Crystal; Symmetry; Case; Theory; Calculated band gap [eV]; experimental value
MoS3SeW; P3m1, trigonal; under biaxial strain of +2% in the (0001) plane; PBE0@PBE; 1.70; -
O5TaV; P2_1/m, monoclinic; (010) in-plane biaxial strain of +3%, no out-of-plane cell relaxation; PBEsol; 1.57; -
A-type lutetia; -; under biaxial strain of +0.75% in the (0001) plane; PW91; 3.91; unstrained Lu2O3 (cubic, Ia-3): band gap 5.8 eV
As3Ga5InP3; Pm, monoclinic; [001] axis strained uniaxially by +2%; PBE0@PBE; 2.03; -